Within DD-PBE0 on HSE06 geometries, W on Sn's site in rutile SnO2 (P42/mnm) (charge +1, spin 1/2, about D2h symmetry, nucleus: W with 6 O at 1.95 to 1.99 Å, part of the defect and with the most spin) (remark: transition-metal guests' couplings missed their lab check; sensitive to the k-mesh; the orbital term is left out, and may be large; the isotropic part lacks core polarization) is found to have an axial part b of the tungsten-183 hyperfine interaction (A∥ = a_iso + 2b) of -33.7 MHz.
N on O's site next to W on Hf's site in HfZrO4 (Pc) (polar orthorhombic phase, Hf and Zr in alternate (001) planes, charge -1, spin 1, on the O site with 2 Hf and 2 Zr at a mean 2.19 Å, about C1 symmetry, nucleus: W with 1 N at 2.05 Å and 6 O at 2.06 to 2.30 Å, part of the defect and with the most spin) was studied in PBEsol on HSE06 geometries (remark: transition-metal guests' couplings missed their lab check; the orbital term is left out, and may be large; the isotropic part lacks core polarization), where its axial part b of the tungsten-183 hyperfine interaction (A∥ = a_iso + 2b) equals 8.18 MHz.
A substitutional tungsten impurity at the hafnium site in ferroelectric orthorhombic HfO2 (charge +1, spin 1/2, about C1 symmetry, nucleus: W with 7 O at 1.93 to 2.20 Å, part of the defect and with the most spin) was studied in DD-PBE0 on HSE06 geometries (remark: transition-metal guests' couplings missed their lab check; the electron may be partly the host's own; the orbital term is left out, and may be large; the isotropic part lacks core polarization), where its axial part b of the tungsten-183 hyperfine interaction (A∥ = a_iso + 2b) equals -33.8 MHz.